When HfNbN$_2$(11$\bar{2}$0) surface (P$\bar{3}$m1) (7.5 Å thick layer) is calculated with LDA, the mean distance to the nearest neighbour is 2.104 Å, the distance between the film's outermost nuclei is 6.071 Å and the shortest distance between two atoms is 1.994 Å.
When zinc blende copper(I) chloride(110) surface (F$\bar{4}$3m) (13.4 Å thick layer) is calculated with PBE (remark: doubtful: the cells may differ in a second way, such as a distortion that only some of them made, so their differences needn't come from the stated change), the mean distance to the nearest neighbour is 2.248 Å, the distance between the film's outermost nuclei is 12.11 Å and the shortest distance between two atoms is 2.219 Å.
When hexagonal close-packed palladium(0001) surface (9.3 Å thick layer) is calculated with PBE, the mean distance to the nearest neighbour is 2.768 Å, the distance between the film's outermost nuclei is 6.917 Å and the shortest distance between two atoms is 2.768 Å.
When PdPt(100) surface (P4/nmm) (6.9 Å thick layer) is calculated with LDA, the mean distance to the nearest neighbour is 2.628 Å, the distance between the film's outermost nuclei is 5.392 Å and the shortest distance between two atoms is 2.579 Å.
When a (001)-oriented slab of InTe (indium monotelluride) (ca. 9 Å thick, outermost indium exchanged for zinc) is calculated with PBE, the mean distance to the nearest neighbour is 2.857 Å, the height between the outermost atoms is 5.941 Å and the distance from a replaced site to the nearest atom of the rest of the film is 2.743 Å.
We ran PBEsol on NiAl$_6$(11$\bar{2}$0) surface (R$\bar{3}$m) (5.6 Å thick layer) and found that its mean distance to the nearest neighbour is 2.599 Å, its distance between the film's outermost nuclei is 4.210 Å and its shortest distance between two atoms is 2.320 Å.
We ran PBE on the (11$\bar{2}$0) surface of pilsenite (Bi$_4$Te$_3$) (6.7 Å thick layer) and found that its mean distance to the nearest neighbour is 3.048 Å, its distance between the film's outermost nuclei is 4.530 Å and its shortest distance between two atoms is 3.004 Å.
We ran PBE on La$_2$ScFeO$_6$(11$\bar{2}$0) surface (P$\bar{6}$m2) (5.7 Å thick layer) (remark: not the ground state) and found that its mean distance to the nearest neighbour is 2.019 Å, its distance between the film's outermost nuclei is 3.902 Å and its shortest distance between two atoms is 1.810 Å.